{"formula": "orthorhombic La2Au2Ge3", "sg": "Cmcm", "xc": "r²SCAN", "free-carrier plasma energy without interband screening [eV]": 2.68, "lowest principal unscreened plasma frequency [eV]": 2.16, "lowest-energy plasmon [eV]": 13.46, "solar absorptance of an opaque sample [%]": 45, "daylight transmittance of a 10 nm film [%]": 22, "spectral width of the hyperbolic regime [eV]": 0.00}
{"formula": "orthorhombic La2Pd3Al2", "sg": "Cmcm", "xc": "r²SCAN", "free-carrier plasma energy without interband screening [eV]": 3.08, "lowest principal unscreened plasma frequency [eV]": 2.61, "lowest-energy plasmon [eV]": 12.41, "−ε_1/ε_2 at 633 nm": 0.08, "solar absorptance of an opaque sample [%]": 44, "daylight transmittance of a 10 nm film [%]": 30}
{"formula": "Ruddlesden-Popper Sr2FeO4", "xc": "r2SCAN+U", "free-carrier plasma energy without interband screening [eV]": 2.44, "lowest principal unscreened plasma frequency [eV]": 0.73, "lowest-energy plasmon [eV]": 1.44, "transparency bandwidth above the plasmon resonance [eV]": 0.93, "solar absorptance of an opaque sample [%]": 72, "daylight transmittance of a 10 nm film [%]": 74}
{"formula": "tetragonal AgGa8Al5", "sg": "I-4", "xc": "r²SCAN", "free-carrier plasma energy without interband screening [eV]": 4.90, "lowest principal unscreened plasma frequency [eV]": 4.82, "lowest-energy plasmon [eV]": 14.01, "−ε_1/ε_2 at 633 nm": 0.74, "solar absorptance of an opaque sample [%]": 20, "daylight transmittance of a 10 nm film [%]": 8}